First-principles data

Formula & Symmetry & Case & Theory & Remark & Result \\
\hline
tetragonal BaMgAu & P4/nmm, no. 129 & - & r²SCAN & - & average DOS within approximately ±0.2 eV of the Fermi level 0.681 states/eV per atom; Voigt–Reuss–Hill shear modulus 9.44 GPa; isotropic Young's modulus in the Voigt–Reuss–Hill (VRH) scheme 23.94 GPa; elastic stiffness constant C11 50.35 GPa; elastic stiffness constant C12 23.30 GPa; elastic stiffness constant C13 15.66 GPa \\
hexagonal YNi₂Pb & P6₃/mmc, no. 194 & - & r²SCAN & - & average DOS within approximately ±0.2 eV of the Fermi level 0.596 states/eV per atom \\
tetragonal UMo₄C₄ & I4/m, no. 87 & - & HSE & - & average DOS within approximately ±0.2 eV of the Fermi level 0.429 states/eV per atom \\
tetragonal Co₂Ag₃Al₃ & P4/mmm, no. 123 & pressure: 10 GPa & PBEsol+SOC & - & average DOS within approximately ±0.2 eV of the Fermi level 0.457 states/eV per atom; largest atomic spin magnetic moment 0.406 μB; maximum absolute m_orb over all atomic sites 0.020 μB \\
tetragonal Fe₅Pt₄Ni & P4/mmm, no. 123 & - & GGA-PBEsol & - & average DOS within approximately ±0.2 eV of the Fermi level 0.691 states/eV per atom; spin polarization around the Fermi energy -40.73 %; Voigt–Reuss–Hill shear modulus 109.4 GPa; isotropic Young's modulus in the Voigt–Reuss–Hill (VRH) scheme 282.8 GPa; elastic stiffness constant C11 449.9 GPa; elastic stiffness constant C12 85.56 GPa \\
monoclinic ordered In₀.₇₅Al₀.₂₅As & P2/m, no. 10 & in the In₃AlSb₄ lattice & HSE & doubtful: a control may not isolate what it is meant to, or may not be quite as described & average DOS within approximately ±0.2 eV of the Fermi level 0.386 states/eV per atom \\
tetragonal LiY₂Cu₂ & P4/mbm, no. 127 & - & AM05 & doubtful & average DOS within approximately ±0.2 eV of the Fermi level 0.869 states/eV per atom \\
monoclinic Rh₂FeSe₆ & C2/m, no. 12 & - & vdW-DF-C09 & doubtful: the average over energy may be far from the value at the Fermi level itself, and can even change the other way & average DOS within approximately ±0.2 eV of the Fermi level 0.362 states/eV per atom \\
orthorhombic GeSiC & Ima2, no. 46 & pressure: 3 GPa & GGA-PBEsol & - & average DOS within approximately ±0.2 eV of the Fermi level 0.379 states/eV per atom \\
orthorhombic AgSbTe₂ & Cmmm, no. 65 & in the AuSbTe₂ lattice & HSE & - & average DOS within approximately ±0.2 eV of the Fermi level 0.233 states/eV per atom \\
Ti3Se & Cmcm & - & r²SCAN & - & average DOS within approximately ±0.2 eV of the Fermi level 0.705 states/eV per atom; Voigt–Reuss–Hill shear modulus 67.88 GPa; isotropic Young's modulus in the Voigt–Reuss–Hill (VRH) scheme 174.5 GPa; VRH Poisson's ratio 0.285; longitudinal wave velocity of the polycrystalline aggregate 6.309 km/s; shear sound speed (polycrystalline) 3.459 km/s \\
hexagonal BaPdAs & P-6m2, no. 187 & - & LDA & doubtful: the average over energy may be far from the value at the Fermi level itself, and can even change the other way & average DOS within approximately ±0.2 eV of the Fermi level 0.660 states/eV per atom \\
SnInO4 & I-4m2 & -1.2% biaxial strain in the (110) plane & r²SCAN+rVV10 & - & average DOS within approximately ±0.2 eV of the Fermi level 1.074 states/eV per atom \\
hexagonal Ni₅Si & P-62m, no. 189 & in the Cu₅Si lattice & r²SCAN & - & average DOS within approximately ±0.2 eV of the Fermi level 1.441 states/eV per atom \\
tetragonal Ta₂Ru₅Co & P4/mmm, no. 123 & biaxially strained by +3% in the (100) plane & r²SCAN & - & average DOS within approximately ±0.2 eV of the Fermi level 1.106 states/eV per atom; strain energy 25.30 meV per atom; mean in-plane stress σ∥ (positive = tensile) 9.115 GPa \\
Ta5Mn4Co & P4/mmm & - & r²SCAN & - & average DOS within approximately ±0.2 eV of the Fermi level 0.276 states/eV per atom; spin polarization around the Fermi energy 31.13 %; largest atomic spin magnetic moment 1.564 μB \\
rhombohedral AgTlO₂ & R-3m, no. 166 & biaxially strained by +2.4% in the (11-20) plane & GGA-PBEsol & - & average DOS within approximately ±0.2 eV of the Fermi level 0.238 states/eV per atom; average Fermi velocity 2.419 10⁵ m/s; strain energy 9.918 meV per atom; mean in-plane stress σ∥ (positive = tensile) 4.240 GPa \\
hexagonal NbFeAs & P-62m, no. 189 & - & GGA-PBEsol & not the ground state & average DOS within approximately ±0.2 eV of the Fermi level 0.824 states/eV per atom; spin polarization around the Fermi energy 16.42 %; largest atomic spin magnetic moment 0.453 μB; magnetocrystalline anisotropy energy (MAE, easy axis positive) -0.013 meV per atom; uniaxial magnetocrystalline anisotropy constant Ku (positive for easy axis) -0.156 MJ/m³; orbital magnetic moment of the most magnetic element 0.019 μB \\
tetragonal NbMo₇ & P4/mmm, no. 123 & - & r²SCAN & - & average DOS within approximately ±0.2 eV of the Fermi level 0.507 states/eV per atom \\
tetragonal Ba₂Cu₄Sn₃Bi & P-4m2, no. 115 & biaxially strained by +1% in the (100) plane & HSE & doubtful & average DOS within approximately ±0.2 eV of the Fermi level 0.449 states/eV per atom \\
tetragonal Hf₄CrCN₄ & I4mm, no. 107 & - & GGA-PBEsol & - & average DOS within approximately ±0.2 eV of the Fermi level 0.286 states/eV per atom; spin polarization around the Fermi energy 9.35 %; largest atomic spin magnetic moment 2.652 μB \\
tetragonal Ti₄CrMoCo₂ & P4/mmm, no. 123 & - & LDA & - & average DOS within approximately ±0.2 eV of the Fermi level 1.056 states/eV per atom; largest atomic spin magnetic moment 0.000 μB \\
trigonal CoTiN₂ & P3m1, no. 156 & - & HSE & doubtful: a missing or small moment may come from starting with too little spin, or none & average DOS within approximately ±0.2 eV of the Fermi level 0.208 states/eV per atom; average Fermi velocity 5.132 10⁵ m/s \\
PtNO2F6 & Cmmm & at 8 GPa & TM & - & average DOS within approximately ±0.2 eV of the Fermi level 0.545 states/eV per atom; spin polarization around the Fermi energy -74.56 %; largest atomic spin magnetic moment 0.450 μB \\
trigonal TiSnTaSe₆ & P3m1, no. 156 & - & HSE06+D3(BJ) & - & average DOS within approximately ±0.2 eV of the Fermi level 0.247 states/eV per atom \\
tetragonal Co₅AlCu & I4mm, no. 107 & in the Co₅NiCu lattice & HSE & - & average DOS within approximately ±0.2 eV of the Fermi level 0.317 states/eV per atom; spin polarization around the Fermi energy -38.24 %; largest atomic spin magnetic moment 1.984 μB \\
tetragonal LuNiC₂ & P4/nmm, no. 129 & in the ScNiC₂ lattice & r²SCAN & - & average DOS within approximately ±0.2 eV of the Fermi level 0.367 states/eV per atom; Voigt–Reuss–Hill shear modulus 127.8 GPa; isotropic Young's modulus in the Voigt–Reuss–Hill (VRH) scheme 328.1 GPa; elastic stiffness constant C11 404.7 GPa; elastic stiffness constant C12 216.7 GPa; elastic stiffness constant C13 132.1 GPa \\
trigonal Cu₃Sn₄ & P-3m1, no. 164 & - & BEEF-vdW & - & average DOS within approximately ±0.2 eV of the Fermi level 0.356 states/eV per atom \\
monoclinic Ba₃Ag₂P₄ & C2/m, no. 12 & - & HSE & doubtful & average DOS within approximately ±0.2 eV of the Fermi level 0.286 states/eV per atom \\
trigonal InMnVBr₆ & P312, no. 149 & - & mBEEF & - & average DOS within approximately ±0.2 eV of the Fermi level 0.475 states/eV per atom; spin polarization around the Fermi energy 96.47 %; largest atomic spin magnetic moment 4.507 μB \\
orthorhombic VTiTaGe₃ & Imm2, no. 44 & - & rev-vdW-DF2 & - & average DOS within approximately ±0.2 eV of the Fermi level 0.833 states/eV per atom \\
orthorhombic Mn₅Fe & Amm2, no. 38 & - & GGA-PBEsol & doubtful: the average over energy may be far from the value at the Fermi level itself, and can even change the other way & average DOS within approximately ±0.2 eV of the Fermi level 1.231 states/eV per atom \\